compound & space group & case & theory & result & experiment \\
\hline
Al2CoCu & P4/mmm & - & PET-OMat-S (machine-learned potential) & elastic modulus C$_{44}$ 111.3 GPa; Poisson's ratio (Voigt–Reuss–Hill average) 0.296; longitudinal sound velocity v$_l$ (polycrystalline) 6.230 km/s; isotropic aggregate V$_S$ 3.355 km/s; Debye temperature from elastic constants 481.3 K & - \\
CoIrNi$_2$Si$_8$ & R-3m, rhombohedral & - & DFT-PBE & calculated band-gap energy 0.00 eV & - \\
Al$_2$CdSe$_2$Te$_2$ & C2, monoclinic & - & DFT-PBEsol & cell parameter a 8.303 angstrom; unit cell dimension b 11.15 angstrom; length of lattice vector c 5.935 angstrom; D$_{calc}$ 4.814 g/cc; average nearest-neighbor distance 2.513 angstrom; cell angle beta (conventional cell) 133.3 ° & - \\
sphalerite-type CdSe & - & +1.5% uniaxial deformation along [001] & B3LYP & calculated lowest direct bandgap 1.524 eV & unstrained CdSe (sphalerite, F-43m): band gap 1.7 eV (300 K, direct) \\
YInO3 & R32 & - & DFT-PBE & formation energy from the elements -2.50 eV per atom & - \\
Zr8Mo4CN3 & P-3m1 & at 4 GPa & WC & density of states within about 0.4 eV of the Fermi energy 0.930 states/eV per atom & - \\
HfV & P-6m2 & - & PET-OMat-S (machine-learned potential) & formation energy from the elements 0.38 eV per atom & - \\
BaIn$_3$NaP$_4$ & P-43m, cubic & - & MACE-MPA-0+D3(BJ) (machine-learned potential) & lowest Γ-point phonon frequency excluding acoustic modes (imaginary reported as negative) 49.58 cm-1 & - \\